{"formula": "HfZrNi4", "sg": "F-43m, cubic", "case": "neutral Ni_Zr, 24-atom cell, chemical potentials of the pure elements", "xc": "MS-B86bl", "remark": "doubtful: it includes the strain energy of another functional's geometry", "formation energy [eV]": -0.15}
{"formula": "CoCuSn2", "sg": "P-6m2", "case": "neutral Sn vacancy (next to 6 Co), 32-atom cell, from the pure elements", "xc": "DFT-HSE06", "remark": "doubtful: it includes the strain energy of another functional's geometry", "formation energy [eV]": 3.42}